We ran r²SCAN on a CrNaSe₂(112̄0) slab (R3m, #160) (thickness t = 3.7 Å) and found that its max. atomic spin moment ms is 3.080 μB.
We ran MS0 on a (001) slab of Rh₃Ti₂ (thickness ~8 Å, Ir replacing the outermost Rh atoms) and found that its workfunction is 4.73 eV.
We ran GGA-PBEsol on CuPd₂V (P4/mmm, #123) and found that its lowest optical-branch frequency at the BZ center (negative for an imaginary mode) is 109.8 cm-1.
We ran r2SCAN+SOC on Ga incorporated on the Al sublattice (next to 8 Al and 4 Ti) in Al₄TaTi (I4̄m2, #119) (1/16 substitution) (remark: doubtful: it includes the strain energy of another functional's geometry) and found that its substitution energy is -0.03 eV.
We ran MACE-MPA-0 (machine-learned potential) on S substituting for B in Pt3B (P6322) (1 in 6) and found that its substitution energy is 1.38 eV.
We ran GGA-PBEsol on the (110) surface of V8Ir (I4/mmm) (6.3 Å film) and found that its surface energy γ is 3.19 J/m2.
When ScSiZr (P4/nmm, #129) is calculated with MACE-MPA-0 (machine-learned potential), the bulk modulus K is 92 GPa.
When a neutral Y-site vacancy (next to 3 S and 3 Se) in S₂SeY₃ (P3̄m1, #164) (calculated in a cell of 24 atoms) is calculated with r²SCAN, the electronic DOS in a window of about ±0.4 eV centered on the Fermi energy is 0.377 states/eV per atom.
Experiment gives bulk FeSi2 (β, Cmce) a band gap of 0.86 eV (quasidirect). When a tetragonal FeSi₂(110) slab (thickness t = 5.7 Å) is calculated with GGA-PBEsol, the calculated band gap is 0.00 eV.
We ran LDA on Cl₃LiMn (R3̄, #148) and found that its formation energy per atom is -1.43 eV atom⁻¹.
We ran r²SCAN on C₂OSZr₈ (C2/m, #12) and found that its formation energy per atom is -1.14 eV atom⁻¹.
When AgAuLaY₃ (I4/mmm, #139) is calculated with GGA-PBEsol, the bulk modulus K is 53 GPa.
When a PdPt₂Ta(100) slab (Pmmn, #59) (thickness t = 13.6 Å) is calculated with GGA-PBEsol, the workfunction is 5.10 eV.
We ran HSE on InLiO₇P₂ (P2₁, #4) and found that its calculated largest gap near EF is 6.181 eV and its calculated E_LUMO − E_HOMO is 6.181 eV.
We ran MACE-MPA-0 (machine-learned potential) on Fe incorporated on the Ge sublattice in Heusler Co₂GeMn (1/8 substitution) and found that its substitution energy is 1.12 eV.
We ran GGA-PBEsol on Hg incorporated on the In sublattice in a sheet of InO₃Sb (1/6 substitution) and found that its cell length a is 5.428 Å, its z_max − z_min of the atomic positions is 4.176 Å, its average nearest-neighbor distance at the 6-coordinate dopant site is 2.305 Å and its per-atom area change ΔA/A0 is 1.110 %.
When the (11-20) surface of BaSrCuGe (R3m) (4.3 Å film) is calculated with EV93, the workfunction is 2.22 eV.
We ran r2SCAN+rVV10 on MgAsTe2Br (C2/m) (remark: doubtful: it includes the strain energy of another functional's geometry) and found that its formation energy per atom is -0.69 eV atom⁻¹.
When a neutral Pt-site vacancy in Cu₄MgPt (F4̄3m, #216) (calculated in a cell of 24 atoms) is calculated with BEEF-vdW, the electronic DOS in a window of about ±0.4 eV centered on the Fermi energy is 0.362 states/eV per atom.
When La incorporated on the Sr sublattice (13-fold site) in ordered Ba₀.₅Sr₁.₅Zn (P4mm, #99) (1/12 substitution) is calculated with GGA-PBEsol, the electronic DOS in a window of about ±0.4 eV centered on the Fermi energy is 0.895 states/eV per atom.
We ran HSE on the (010) surface of ScBi3O6 (P21/c) (12.3 Å film) and found that its mean nearest-neighbour distance is 2.104 Å.
We ran r²SCAN on a neutral Ru-on-Al antisite defect in Al₂Ru₃Ti (P4/mmm, #123) (calculated in a cell of 24 atoms) and found that its electronic DOS in a window of about ±0.4 eV centered on the Fermi energy is 0.575 states/eV per atom.
We ran GGA-PBEsol on Cl incorporated on the F sublattice in F₆GaK₂Tl (R3̄, #148) (1/18 substitution) and found that its calculated largest gap near EF is 4.595 eV and its calculated E_LUMO − E_HOMO is 4.595 eV.
When HfTi2GeO8 (Pm) is calculated with DD-RSH-CAM, the calculated largest gap near EF is 6.561 eV and the calculated E_LUMO − E_HOMO is 6.561 eV.
When Ga₆Sr (P4/mmm, #123) is calculated with PBEsol+D3, the electronic DOS in a window of about ±0.4 eV centered on the Fermi energy is 0.306 states/eV per atom.
When Cd2HgO3 (Imm2) is calculated with SevenNet-0 (machine-learned potential) (remark: without LO-TO splitting), the ω_max(Γ) is 400 cm-1.
When Ag incorporated on the In sublattice in AuInMg (F4̄3m, #216) (1/16 substitution) is calculated with HSE (remark: doubtful), the substitution energy is 0.62 eV.
When an Ag₂BaHfSe₄(001) slab (I222, #23) (thickness t = 12.7 Å) is calculated with GGA-PBEsol, the calculated lowest direct bandgap is 1.172 eV.
We ran LDA on an In₂PtSc(100) slab (I4/mmm, #139) (thickness t = 11.2 Å) (remark: doubtful: it includes the strain energy of another functional's geometry) and found that its surface energy γ is 1.21 J/m2.
As measured, bulk PtTa (phase not stated) has a band gap of 0 eV (a metal, no gap). When a PtTa(110) slab (P4/nmm, #129) (thickness t = 14.2 Å) is calculated with r²SCAN, the calculated band gap is 0.00 eV.
We ran PBEsol+DMFT on MnAlSi (Pnma) and found that its maximum dynamically screened moment of a d shell in the paramagnetic state is 0.038 μB and its maximum equal-time d-shell moment is 1.725 μB.
In experiments on undoped MgP2Si (chalcopyrite, I-42d), the band gap is 2.03 eV (298 K, pseudodirect, E perpendicular to c, photoconductivity). We ran DSH on Ni incorporated on the Si sublattice in chalcopyrite MgP₂Si (I4̄2d, #122) (1/16 substitution) (remark: doubtful) and found that its calculated largest gap near EF is 1.061 eV.